PW6B95-D3(BJ)//ωB97X-D3(BJ) predicts that the gas-phase abstraction Pt(CH3)2(cod) + Br → Pt(CH2)(CH3)(cod) + HBr (cod: 1,5-cyclooctadiene) (remark: the same calculation in ωB97M-V missed its lab check on activation energies; the saddle lies below the separated products) has an activation enthalpy at 298 K (from separated reactants, doublet path) of 7.6 kJ/mol.
rev-vdW-DF2 on r2SCAN+rVV10 geometries gives the reaction Si-O + H2 → Si-H + H-O of one molecule with one Si-O bond in Zn2SiO4 in non-crystalline form (attack on the Si of one SiO4 unit, at a 1.65 Å bond selected for a low-lying product, leaving O shared by 1 Si and 2 Zn at 91° and 111° to that bond) (remark: not checked against measurements; a learned potential made the glass; the search is unsure in glasses with a metal) an energy of the molecule beside the bond before it reacts (relative to the free gas and the empty glass) of 0.23 eV.
HSE06 gives hafnium on the aluminum site adjacent to hafnium on the aluminum site in aluminum nitride (charge -1, spin 1/2, about Cs symmetry, nucleus: Al with 4 N at 1.86 to 1.90 Å, 3.14 Å from the atom with the most spin, mean of 2 alike) (remark: the isotropic part lacks core polarization) a principal ²⁷Al hyperfine value (smallest in size) of 10.5 MHz, a principal ²⁷Al hyperfine value (middle in size) of 10.6 MHz and a principal ²⁷Al hyperfine value (largest in size) of 11.1 MHz.
r2SCAN+rVV10 predicts that vacancy-compensated Sr-doped Pca2₁ HfO2, Sr on 3.12% of cation sites and vacancies on 1.56% of O sites (coherent with the (001) plane of the polar phase at +2% biaxial strain, in its own most stable orientation, one SQS supercell (Hf31SrO63)) (remark: not checked against measurements) has a shortest edge of the pseudocubic cell of 4.969 Å, a middle edge of the pseudocubic cell of 5.123 Å and a longest edge of the pseudocubic cell of 5.348 Å.
HSE06 gives calcium on the hafnium site adjacent to a copper interstitial defect in m-hafnia (charge 0, spin 1/2, about C1 symmetry, nucleus: Hf with 7 O at 2.05 to 2.22 Å and 1 Cu at 2.58 Å, 2.58 Å from the atom with the most spin) (remark: hardly checked against measurements for such a metal; the isotropic part lacks core polarization) a principal ¹⁷⁷Hf hyperfine value (smallest in size) of -4.68 MHz, a principal ¹⁷⁷Hf hyperfine value (middle in size) of -5.02 MHz and a principal ¹⁷⁷Hf hyperfine value (largest in size) of -5.71 MHz.
LAK on r2SCAN geometries predicts that a Zn atom (bonded to 4 O; 3.57 Å from the defect) at interstitial H (charge -1; as H on metal; nearest metals In at 1.8 Å, Zn at 1.9 Å, Zn at 2.1 Å, In at 2.9 Å and In at 2.9 Å) in amorphous In-Zn oxide (In:Zn = 1:2) (remark: such values missed their lab check; a learned potential made the glass; usually not the lowest form at this charge) has a quadrupole coupling C_Q of ⁶⁷Zn of -15.0 MHz.
optB86b-vdW predicts that a bilayer of GaSe-type Ga2SeTe (Te-Ga-Ga-Se from the bottom) on ZrSe2 sliding from AbC AbbA to AbC BccB stacking (sites labeled bottom to top, uppercase for anions and lowercase for cations, strained to the same lattice parameter) (remark: not checked against measurements) has a lattice constant of 3.848 Å.
rev-vdW-DF2 on r2SCAN+rVV10 geometries predicts that the reaction Ge-Se + HCl → Ge-Cl + H-Se of one molecule with one Ge-Se bond in GeSe in non-crystalline form (mean from a sample of 3 typical bonds) (remark: barely checked against measurements; a learned potential made the glass; probably about 0.2 eV too low, to judge by coupled cluster on molecules; many such bonds gave no path; at some sites the attacked bond doesn't fully break; at some sites a higher saddle may lie on the way) has a transition-state energy (relative to the free gas and the empty glass) of 0.84 eV and an activation barrier (from the molecule's lowest state beside the bond) of 0.68 eV.
rev-vdW-DF2//r2SCAN+rVV10 predicts that the reaction Al* + F* + H(Me2amd)(g) → Al(Me2amd)* + HF(g) (Me2amd = N,N'-dimethylacetamidinate) at a top Al atom (originally bonded to 3 F and 3 O) on fluorinated α-Al2O3(0001), θ(F) = 10.2 nm⁻² (on a reconstructed surface, cell area 1.37 nm²) (remark: not checked against measurements; the surface has many rebuilt forms, and lower ones may exist) has a reaction energy of the ligand's uptake of -1.39 eV.
RPBE//r2SCAN+rVV10 gives the reaction N (adatom) + As (top layer) → N (top layer) + As (adatom) (incorporation of an adatom) on clean AlAs(110) surface (1.36 nm² supercell) (remark: not checked against measurements; includes a rearrangement of the surface) an incorporation energy (negative if favourable) of -1.43 eV.
r²SCAN gives brittle cleavage parallel to the (111) crystallographic plane of Cu3Pd (No. 221) (L1₂ structure, cleaved between planes 2.12 Å apart, both faces terminated by mixed Cu–Pd layers) a traction (at a rigid opening of 0.15 Å) of 13.5 GPa, a traction (at a rigid opening of 0.3 Å) of 20.0 GPa, a traction (at a rigid opening of 0.45 Å) of 22.0 GPa, a traction (at a rigid opening of 0.6 Å) of 21.5 GPa, a traction (at a rigid opening of 0.8 Å) of 18.8 GPa and a traction (at a rigid opening of 1.05 Å) of 14.9 GPa.
r2SCAN+rVV10 gives a cluster of 2 magnesium atoms on an octahedrally coordinated (1T) PtSe2 monolayer (no reaction with the surface) (remark: this method missed its lab check) an energy of the heaped or upright form less the flat-lying form of 0.44 eV.
r2SCAN-D4/SMD//B3LYP-D4 predicts that the Si–H bond of SiH(GeH3)2–H, a SiGe cluster model, cleaved by water with NH3 assisting, in water (3 additional explicit water molecules, 1 M etchant, associative mechanism) (remark: this method missed its lab check; the change with temperature is unreliable; rough, as its top isn't a saddle) has a log10 of the Eyring rate per bond in s⁻¹ (80 °C, 1 mol/L of etchant) of -2.4.
transition-state theory with Eckart tunneling on ωB97M-V//ωB97X-D3(BJ) predicts that Si(CH3)4 + SiF2 → CH3Si(CH3)2SiF2CH3 (insertion, gas phase) (remark: this method missed its lab check on rates; may be far slower at low pressure) has a log10 of the reaction probability per collision (100 °C, high-pressure limit) of -25.6, a log10 of the reaction probability per collision (200 °C, high-pressure limit) of -21.3, a log10 of the reaction probability per collision (300 °C, high-pressure limit) of -18.5 and a log10 of the reaction probability per collision (400 °C, high-pressure limit) of -16.5.
optB88-vdW//rev-vdW-DF2 gives RhH(CO)4 adsorbed on Rh(111) with an O precoverage of 7.9 nm⁻² (supercell area of 1.01 nm²) (remark: the same calculation in rev-vdW-DF2 missed its lab check on clean surfaces; a ligand is bound by another atom than usual; the layer rearranges into a higher form than its reference, and a lower one may exist; an adsorbed state may be short-lived; it may split as it lands; the search may have missed a lower arrangement of the layer) an adsorption energy (negative if bound) of -1.59 eV.
HSE06 gives an O vacancy with added N near the interface of orthorhombic Hf0.5Zr0.5O2(100) on amorphous Al2O3 (0.7 Å into the amorphous Al2O3 from interface 1) (remark: one site in one model; a metastable level; the defect moves or rebonds away from this site; includes a wider rearrangement of the stack; this method missed its lab check) a transition level above valence band of orthorhombic Hf0.5Zr0.5O2 (+3/+2) of 1.47 eV and a transition level above valence band of orthorhombic Hf0.5Zr0.5O2 (+1/0) of 2.96 eV.
a mean-field microkinetic model on r2SCAN+rVV10//rev-vdW-DF2 (worse than guessing on published processes) predicts that thermal ALD of TiSi2 on Si/Ti-terminated C54-TiSi2(131) (axes a < b < c) from TiCpCl3, then SiH2I2 (doses: 10 Pa for 2 s then 100 Pa for 10 s, with 5 s purges) (remark: this model missed its lab check; the model has no sink for the precursor's carbon, so any that stays limits growth; some by-products' volatility is assumed; saturation is unsure, as dense layers rebuild the surface; no growth of TiSi2, with solid SiC favoured; that may be false, as this functional puts deposition too far uphill) has a net Si growth per cycle (400 °C) of 0.020 atoms/nm² and a net Ti growth per cycle (400 °C) of 0.010 atoms/nm².
rev-vdW-DF2 on r2SCAN+rVV10 geometries gives the reaction As-Se + HCl → As-Cl + H-Se of one molecule with one As-Se bond in As2Se3 in non-crystalline form (at one 2.4 Å bond picked as typical, with the attacked As bonded to 3 Se, and the leaving Se to 1 Se and 1 As at an angle of 97° to the bond) (remark: barely checked against measurements; a learned potential made the glass; other bonds change too; probably about 0.2 eV too low, to judge by coupled cluster on molecules; the highest of 2 saddles; includes a lasting rearrangement of the glass) a transition-state energy (relative to the free gas and the empty glass) of 0.64 eV.
r2SCAN+rVV10 with HSE06 band edges gives a silicon interstitial defect in MgZnSe2 (No. 115) (atomically ordered alloy) (remark: a lower state may be missing; a charge may not be stable; a further charge may be stable) a lowest stable charge of -2 e.
r2SCAN+rVV10 gives the 8-formula-unit BaZrO3 perovskite supercell with 1 Ta substituted for Zr and 1 N for O (zero-stress geometry in P4, lowest-energy atomic arrangement found, axes chosen so that a_pc ≤ b_pc ≤ c_pc) (remark: this method missed its lab check; its symmetry isn't settled) a soft-mode frequency along a of 115 cm-1, a soft-mode frequency along b of 115 cm-1, a soft-mode frequency along c of 117 cm-1, a soft-mode share of the ionic permittivity along a of 0.40, a soft-mode share of the ionic permittivity along b of 0.40 and a soft-mode share of the ionic permittivity along c of 0.38.
r²SCAN predicts that an O atom (bonded to 3 Ga; 3.29 Å from the defect) at an O vacancy (charge +2; the missing O was bonded to 3 Ga; nearest metals Ga at 2.1 Å, Ga at 2.1 Å, Ga at 2.2 Å, Ga at 3.1 Å and Ga at 3.1 Å) in amorphous Ga2O3 (remark: such values missed their lab check; a learned potential made the glass) has a quadrupole coupling C_Q of ¹⁷O of 6.30 MHz and a field-gradient asymmetry η of 0.29.
PBEsol on r2SCAN geometries predicts that the recoil ejection of F from the surface of fluorinated anatase TiO2(001), with 4.7 terminal F per nm² (kick along the outward normal to the F atom, which has 1 F-Ti bond to the surface and is outermost, 1.28 nm² cell at 0 K) (remark: not checked against measurements) has a frozen-atom removal energy (to take neutral F far away with every atom frozen) of 6.11 eV.
HSE06 on r2SCAN geometries predicts that a Ga atom (bonded to 4 O at 1.80 to 1.84 Å) in amorphous In-Ga-Zn oxide (In:Ga:Zn = 1:4:1) (defect-free, quenched sample 4) (remark: such values missed their lab check; a learned potential made the glass) has a quadrupole coupling C_Q of ⁷¹Ga of 12.7 MHz.
HSE06 gives rhenium on the silicon site in low quartz (silicon dioxide) (charge +1, spin 1, about C2 symmetry, nucleus: O with 2 Si at 1.60 to 1.62 Å, 4.14 Å from the atom with the most spin, mean of 2 alike) a principal ¹⁷O hyperfine value (smallest in size) of -0.42 MHz, a principal ¹⁷O hyperfine value (middle in size) of -0.52 MHz, a principal ¹⁷O hyperfine value (largest in size) of -1.29 MHz and a core-polarization part of the isotropic ¹⁷O hyperfine coupling of 0.08 MHz.